Computed values

ωB97X-D3(BJ) predicts that ScBr3 + Si2Cl6 → Sc(SiCl3)Br2 + SiBrCl3 (silylation, gas phase) has a distance between the newly bonded Si and Br atoms in the second product of 2.18 Å, a Si-Br Mayer BO (bond formed, product 2) of 1.25 and a Hirshfeld charge at the Si center of the second product of 0.32 e.